Computed values

- BaAlGeH (P3m1), +2% biaxial strain in the (0001) plane, other dimensions held: PBEsol mean NN distance 2.174 Å, minimum distance from Ge to its nearest neighbors 2.586 Å, maximum first-shell bond length around germanium 2.586 Å
- Ga (Cmce), +1% uniaxial strain along [100], other dimensions held: PBEsol mean NN distance 2.487 Å, minimum distance from Ga to its nearest neighbors 2.487 Å, maximum first-shell bond length around gallium 2.797 Å
- trigonal AlGaAs2 (P3m1, no. 156), under uniaxial strain of +3.6% in the [0001] direction, other dimensions fixed: PBEsol mean NN distance 2.480 Å, minimum distance from As to its nearest neighbors 2.476 Å, maximum first-shell bond length around arsenic 2.535 Å
- hexagonal Zn5Ca (P6/mmm, no. 191), lattice parameters set to CaPd5 values: PBEsol mean NN distance 2.708 Å, mean radius of the first coordination shell around the zinc site 2.653 Å
- tetragonal Li2ICl (P4/mmm, no. 123): r2SCAN (remark: doubtful) mean NN distance 2.775 Å
- tetragonal HfTa3C4 (P4/mmm, no. 123), lattice parameters set to Ta3TiC4 values: PBEsol mean NN distance 2.193 Å, average distance from the Hf site to its 6 nearest neighbors 2.213 Å
- cubic AlRu3 (Fm-3m, no. 225), lattice parameters set to Cu3Al values: PBEsol mean NN distance 2.497 Å, average distance from the Ru site to its 8 nearest neighbors 2.497 Å
- cadmium telluride, under uniaxial strain of -3% in the [111] direction, other dimensions fixed: PBEsol mean NN distance 2.777 Å, minimum distance from Te to its nearest neighbors 2.777 Å, maximum first-shell bond length around tellurium 2.787 Å
- magnesia, shear strain of +2.25% between the [001] and [110] directions: PBEsol mean NN distance 2.108 Å, minimum distance from Mg to its nearest neighbors 2.108 Å, maximum first-shell bond length around magnesium 2.108 Å
- CaGaSiH (P3m1), +1.5% biaxial strain in the (0001) plane: PBEsol (remark: doubtful) mean NN distance 2.081 Å, perpendicular strain ε⊥ along the (0001) normal -1.000 %
- BeO (P42/mnm), +2.25% shear strain between [100] and [001]: PBEsol mean NN distance 1.614 Å, minimum distance from Be to its nearest neighbors 1.614 Å, maximum first-shell bond length around beryllium 1.671 Å
- cubic PdCa (Pm-3m, no. 221), lattice parameters set to CaCd values: PBEsol mean NN distance 3.265 Å, average distance from the Pd site to its 8 nearest neighbors 3.265 Å